Calculated properties

Q: What does DFT (r2SCAN) give for hexagonal AlSF in P-6m2, #187?
A: The bulk modulus B0 is 101 GPa.

Task: estimate the DFT (r2SCAN) result for a (113)-oriented tetragonal Ni7Si surface in P4/mmm, #123.
Answer: surface energy per unit area 2.21 J/m^2

Q: What does r2SCAN+U give for monoclinic TiVO4(OH) in P21/c, #14?
A: The calculated band gap is 2.76 eV.

Q: What does DFT (r2SCAN) give for orthorhombic InAsO3 in Pnma, #62?
A: The cell volume per atom is 12.5 A^3/atom.

Task: estimate the DFT (r2SCAN) result for triclinic Be6PbGe5P12 in P1, #1.
Answer: calculated band gap 0.96 eV

Q: What does r2SCAN+rVV10 give for rhombohedral (CO2)(PF5)2 in R-3m, #166?
A: The mass per unit volume is 2.46 g/cm^3, the energy relative to competing phases is 11 meV/atom and the cohesive energy (E_coh) is 4.49 eV per atom.

Q: What does r2SCAN+rVV10 give for a (10-11)-oriented rhombohedral TlTeO4 surface in R-3m, #166?
A: The E_vac − E_VBM is 6.13 eV.

Q: What does DFT (r2SCAN) give for a neutral vacant oxygen site (Vac(O)) in rhombohedral Ag3In4O8 in R-3m, #166?
A: The vacancy-induced Δμ_tot is 0.00 μ_B.

Task: estimate the DFT (r2SCAN) result for orthorhombic PtGe2O6 in Pbcn, #60.
Answer: formation enthalpy -1.36 eV per atom

Q: What does DFT (r2SCAN) give for Tl2Nb4O11 in P21/m?
A: The calculated band gap is 2.69 eV.

Q: What does DFT (r2SCAN) give for tetragonal KZr3Te2 in P4/mmm, #123?
A: The mass per unit volume is 5.93 g/cm^3, the cohesive energy (E_coh) is 4.59 eV per atom and the N(EF) is 0.487 per eV per atom.

Task: estimate the r2SCAN+rVV10 result for ullmannite-type IrSbSe (elements: metals).
Answer: minimum site-exchange energy of two unlike atoms 5.50 eV

Q: What does r2SCAN+rVV10 give for a (021)-oriented orthorhombic Cs2GeCl4 surface in P21212, #18?
A: The surface energy per unit area is 0.20 J/m^2.

Experimentally, NiTiO3 (R-3) has a formation enthalpy of -287.35 kcal/mol, or -2.4921 eV/atom (298 K).
Task: estimate the DFT (r2SCAN) result for NiTiO3 in Imm2.
Answer: formation enthalpy -2.39 eV per atom

Task: estimate the DFT (r2SCAN) result for CrCo6IrAs24 in P-1.
Answer: bulk modulus B0 119 GPa

Task: estimate the r2SCAN+rVV10 result for chalcopyrite-ordered InGaAs2.
Answer: mass per unit volume 5.52 g/cm^3, energy relative to competing phases 8 meV/atom and cohesive energy (E_coh) 3.34 eV per atom

Q: What does DFT (r2SCAN) give for a hydrogen interstitial defect (H(i)) in cubic TaOsIrZn in F-43m, #216?
A: The binding energy (BE) of one additional H atom is -1.28 eV, the volume change on inserting one H atom is 4.0 Å3 and the total magnetic moment of the cell with one extra H atom relative to the pristine cell is 0.00 μ_B.

Task: estimate the DFT (r2SCAN) result for orthorhombic Cs2MgZn2Te4 in Ibam, #72.
Answer: cell volume per atom 36.4 A^3/atom

Task: estimate the r2SCAN (on a learned potential's structures, which DFT didn't relax again where its forces were small, with any size correction from that potential's own relaxations) result for orthorhombic HfB2O5 in Pbcn, #60.
Answer: copper interstitial migration energy along the most favorable pathway 1.32 eV

Task: estimate the DFT (r2SCAN) result for hexagonal CsNi3S4 in P6/mmm, #191.
Answer: cell volume per atom 23.6 A^3/atom

Task: estimate the DFT (r2SCAN) result for the (100) surface of BiSeCl in Pnma.
Answer: surface energy per unit area 0.13 J/m^2

Task: estimate the r2SCAN+rVV10 result for trigonal K2Na4Ba3O6 in P-3m1, #164.
Answer: cell volume per atom 18.1 A^3/atom

Q: What does DFT-PBEsol give for Mg3Rh4Pd2Ga2Sb in I4/mmm?
A: The cell volume per atom is 14.9 A^3/atom.

Task: estimate the HSE06+D3 result for rhombohedral Li2HfI6 in R-3, #148.
Answer: calculated direct band gap 2.98 eV, calculated electronic band gap Eg with SOC included 2.46 eV, mass per unit volume 5.58 g/cm^3 and energy relative to competing phases -31 meV/atom

Q: What does r2SCAN+rVV10 give for tetragonal Hg2CdBe3Te6 in I-42d, #122?
A: The mass per unit volume is 6.52 g/cm^3, the energy relative to competing phases is 15 meV/atom and the cohesive energy (E_coh) is 2.81 eV per atom.

Task: estimate the G0W0 from r2SCAN (with r2SCAN's spin-orbit coupling added) result for tetragonal AlAsO4 in I41md, #109.
Answer: calculated lowest direct G₀W₀ quasiparticle gap including SOC 3.80 eV and calculated offset of the smallest direct gap above the band gap in G0W0 with SOC 0.00 eV

Task: estimate the r2SCANh result for rhombohedral CrRu15GaGe15 in R3, #146.
Answer: magnetization M 0.00 μB/atom

Q: What does DFT (r2SCAN) give for a (101)-oriented tetragonal CsCuSnS3 surface in P4/mcc, #124 (remark: perhaps lowered by a distortion)?
A: The surface energy per unit area is 0.25 J/m^2.

Task: estimate the DFT-PBEsol result for Ti2PSe2 in R-3m.
Answer: shear modulus G 34 GPa and modulus of elasticity 84 GPa

Task: estimate the HSE06 with spin-orbit coupling where it matters, at 300 K result for monoclinic Mg3Ga2SnO8 in P2/m, #10 (carriers: electrons).
Answer: electron density-of-states effective mass (HSE06) 0.31 m0

Task: estimate the DFT (r2SCAN) result for orthorhombic LiThCu4 in Cmmm, #65.
Answer: mass per unit volume 8.80 g/cm^3, energy relative to competing phases 47 meV/atom, cohesive energy (E_coh) 3.93 eV per atom and N(EF) 0.82 per eV per atom

Task: estimate the r2SCAN+rVV10 result for tetragonal RbNaNi2Ir2AlSi3 in P4mm, #99.
Answer: magnetization M 0.00 μB/atom